Compound	Case	Theory	Remark	Electron-impact TICS at 50 eV [Å²]	Electron-impact TICS at 70 eV [Å²]	Electron-impact TICS at 100 eV [Å²]	Electron-impact TICS at 200 eV [Å²]	Electron-impact TICS at 500 eV [Å²]	Electron-impact TICS at 1000 eV [Å²]
gaseous SiH2(SiMe3)	name: dihydrido(trimethylsilyl)silicon	binary-encounter-Bethe (BEB) theory on Hartree-Fock orbitals with an ωB97M-V threshold	not checked against measurements	15.9	16.3	15.4	11.7	6.64	3.97
gaseous TiCpH	name: (cyclopentadienyl)hydridotitanium	binary-encounter-Bethe (BEB) theory on Hartree-Fock orbitals with an ωB97M-V threshold	not checked against measurements; Hartree-Fock's electronic state may differ from DFT's	14.3	14.9	14.5	11.5	6.76	4.11
gaseous CrCp	name: (cyclopentadienyl)chromium	binary-encounter-Bethe (BEB) theory on Hartree-Fock orbitals with an ωB97M-V threshold	not checked against measurements; Hartree-Fock's electronic state may differ from DFT's	13.7	14.3	13.9	11.1	6.61	4.04
gaseous TiCp	name: (cyclopentadienyl)titanium	binary-encounter-Bethe (BEB) theory on Hartree-Fock orbitals with an ωB97M-V threshold	not checked against measurements; Hartree-Fock's electronic state may differ from DFT's; a ground state's spin is unsure	14.8	15.2	14.5	11.3	6.64	4.03
gaseous FeCp(CO)2	name: dicarbonyl(cyclopentadienyl)iron	binary-encounter-Bethe (BEB) theory on Hartree-Fock orbitals with an ωB97M-V threshold	not checked against measurements; Hartree-Fock's electronic state may differ from DFT's	15.6	17.3	17.6	15.0	9.34	5.82
gaseous SnH	name: tin monohydride	binary-encounter-Bethe (BEB) theory on Hartree-Fock orbitals with an ωB97M-V threshold	not checked against measurements	5.85	5.44	4.75	3.25	1.70	0.986
gaseous Ga(vinyl)2	name: divinylgallium	binary-encounter-Bethe (BEB) theory on Hartree-Fock orbitals with an ωB97M-V threshold	not checked against measurements	12.6	13.1	12.6	9.97	5.96	3.69
gaseous Hf(OMe)	name: methoxohafnium	binary-encounter-Bethe (BEB) theory on Hartree-Fock orbitals with an ωB97M-V threshold	not checked against measurements; its ionization threshold is unsure; Hartree-Fock's electronic state may differ from DFT's	10.4	10.4	9.77	7.53	4.37	2.64
gaseous ZrCpCl2	name: dichloro(cyclopentadienyl)zirconium	binary-encounter-Bethe (BEB) theory on Hartree-Fock orbitals with an ωB97M-V threshold	not checked against measurements; Hartree-Fock's electronic state may differ from DFT's	19.7	20.7	20.0	15.7	9.14	5.52
gaseous Mo(PF3)2	name: bis(trifluorophosphine)molybdenum	binary-encounter-Bethe (BEB) theory on Hartree-Fock orbitals with an ωB97M-V threshold	not checked against measurements; Hartree-Fock's electronic state may differ from DFT's; a ground state's spin is unsure	13.7	15.4	15.9	13.9	8.90	5.60
gaseous RhH(chd)	name: (1,3-cyclohexadiene)hydridorhodium	binary-encounter-Bethe (BEB) theory on Hartree-Fock orbitals with an ωB97M-V threshold	not checked against measurements; Hartree-Fock's electronic state may differ from DFT's	19.3	20.4	19.9	15.9	9.43	5.74
gaseous CuCp(NMe3)	name: (cyclopentadienyl)(trimethylamine)copper	binary-encounter-Bethe (BEB) theory on Hartree-Fock orbitals with an ωB97M-V threshold	not checked against measurements; its ionization threshold is unsure; Hartree-Fock's electronic state may differ from DFT's	22.3	24.1	24.1	20.0	12.4	7.72
gaseous Ru(CO)4(thf)	name: tetracarbonyl(tetrahydrofuran)ruthenium	binary-encounter-Bethe (BEB) theory on Hartree-Fock orbitals with an ωB97M-V threshold	not checked against measurements; Hartree-Fock's electronic state may differ from DFT's	23.0	25.5	25.8	21.8	13.4	8.29
gaseous TaHCl3	name: trichlorohydridotantalum	binary-encounter-Bethe (BEB) theory on Hartree-Fock orbitals with an ωB97M-V threshold	not checked against measurements; Hartree-Fock's electronic state may differ from DFT's	12.8	13.5	13.0	10.1	5.87	3.53
gaseous Cu(NEt2)	name: (diethylamido)copper	binary-encounter-Bethe (BEB) theory on Hartree-Fock orbitals with an ωB97M-V threshold	not checked against measurements; Hartree-Fock's electronic state may differ from DFT's	14.8	16.1	16.1	13.7	8.60	5.40
gaseous MoCl(PMe3)	name: chloro(trimethylphosphine)molybdenum	binary-encounter-Bethe (BEB) theory on Hartree-Fock orbitals with an ωB97M-V threshold	not checked against measurements; Hartree-Fock's electronic state may differ from DFT's	20.2	21.0	20.1	15.6	9.02	5.43
gaseous Ir(EtCp)(CO)2	name: dicarbonyl(ethylcyclopentadienyl)iridium	binary-encounter-Bethe (BEB) theory on Hartree-Fock orbitals with an ωB97M-V threshold	not checked against measurements; Hartree-Fock's electronic state may differ from DFT's	23.5	25.4	25.2	20.6	12.4	7.59
gaseous AsS	name: arsenic monosulfide	binary-encounter-Bethe (BEB) theory on Hartree-Fock orbitals with an ωB97M-V threshold	not checked against measurements	7.64	7.54	6.91	5.03	2.76	1.62
gaseous Zn(tBu)	name: (tert-butyl)zinc	binary-encounter-Bethe (BEB) theory on Hartree-Fock orbitals with an ωB97M-V threshold	not checked against measurements	13.6	14.2	13.8	11.0	6.70	4.17
gaseous Ir(EtCp)2	name: bis(ethylcyclopentadienyl)iridium	binary-encounter-Bethe (BEB) theory on Hartree-Fock orbitals with an ωB97M-V threshold	not checked against measurements; Hartree-Fock's electronic state may differ from DFT's	37.1	39.0	37.9	30.0	17.6	10.7
gaseous ScCp	name: (cyclopentadienyl)scandium	binary-encounter-Bethe (BEB) theory on Hartree-Fock orbitals with an ωB97M-V threshold	not checked against measurements; Hartree-Fock's electronic state may differ from DFT's	15.3	15.5	14.8	11.4	6.64	4.01
gaseous Nb(NMe2)2	name: bis(dimethylamido)niobium	binary-encounter-Bethe (BEB) theory on Hartree-Fock orbitals with an ωB97M-V threshold	not checked against measurements; Hartree-Fock's electronic state may differ from DFT's	20.4	21.4	20.7	16.4	9.58	5.80
gaseous Bi(SH)2	name: bis(sulfanyl)bismuth	binary-encounter-Bethe (BEB) theory on Hartree-Fock orbitals with an ωB97M-V threshold	not checked against measurements	13.0	12.9	11.8	8.60	4.72	2.78
gaseous InMe	name: methylindium	binary-encounter-Bethe (BEB) theory on Hartree-Fock orbitals with an ωB97M-V threshold	not checked against measurements	7.68	7.88	7.52	5.96	3.58	2.21
gaseous Ru(Me-amd)2	name: bis(N,N'-dimethylacetamidinato)ruthenium	binary-encounter-Bethe (BEB) theory on Hartree-Fock orbitals with an ωB97M-V threshold	not checked against measurements; Hartree-Fock's electronic state may differ from DFT's	32.1	34.2	33.6	27.1	16.1	9.79
gaseous ZrOBr	name: bromooxozirconium	binary-encounter-Bethe (BEB) theory on Hartree-Fock orbitals with an ωB97M-V threshold	not checked against measurements; Hartree-Fock's electronic state may differ from DFT's	9.93	10.2	9.75	7.61	4.43	2.68
gaseous Co(SiH3)(CO)3	name: tricarbonyl(silyl)cobalt	binary-encounter-Bethe (BEB) theory on Hartree-Fock orbitals with an ωB97M-V threshold	not checked against measurements; its ionization threshold is unsure; Hartree-Fock's electronic state may differ from DFT's	12.2	13.6	14.0	12.3	7.86	4.95
gaseous AlH2	name: aluminium dihydride	binary-encounter-Bethe (BEB) theory on Hartree-Fock orbitals with an ωB97M-V threshold	not checked against measurements	4.86	4.62	4.10	2.86	1.52	0.888
gaseous Zn(NiPr2)	name: (diisopropylamido)zinc	binary-encounter-Bethe (BEB) theory on Hartree-Fock orbitals with an ωB97M-V threshold	not checked against measurements	19.6	20.9	20.5	16.6	10.0	6.20
gaseous Mn(allyl)2	name: bis(allyl)manganese	binary-encounter-Bethe (BEB) theory on Hartree-Fock orbitals with an ωB97M-V threshold	not checked against measurements; Hartree-Fock's electronic state may differ from DFT's; a ground state's spin is unsure	17.0	18.0	17.6	14.2	8.51	5.21
gaseous IrH(chd)	name: (1,3-cyclohexadiene)hydridoiridium	binary-encounter-Bethe (BEB) theory on Hartree-Fock orbitals with an ωB97M-V threshold	not checked against measurements; Hartree-Fock's electronic state may differ from DFT's	19.9	20.9	20.2	16.0	9.40	5.70
gaseous Al(EtCp)	name: (ethylcyclopentadienyl)aluminium	binary-encounter-Bethe (BEB) theory on Hartree-Fock orbitals with an ωB97M-V threshold	not checked against measurements	18.6	19.2	18.3	14.1	8.14	4.90